First-principles data

| crystal | space group | theory | modulus of rigidity [GPa] | elastic modulus [GPa] |
|---|---|---|---|---|
| LiNi8Ga3O16 | C2 | r2SCAN+U | 71 | 188 |
| O6 Pb1 Sn2 | P4_2/mnm, no. 136 | r²SCAN | 81 | 211 |
| Ni3 V1 | P6_3/mmc, no. 194 | r²SCAN | 105 | 275 |
| Mg1 Se3 Ta6 | I4/mmm, no. 139 | r2SCAN+rVV10 | 43 | 110 |
| Cu1 Y4 Zn3 | Im-3m, no. 229 | r²SCAN | 36 | 91 |
| delafossite AgInO2 | R-3m | r²SCAN | 32 | 88 |
| Na5CuHf3Te3O18 | P-1 | r²SCAN | 32 | 85 |
| CaSc2SiS2 | Cmcm | r²SCAN | 59 | 143 |
| Al2 H2 Ni13 O32 Zn15 | Cm, no. 8 | r2SCAN+U | 65 | 175 |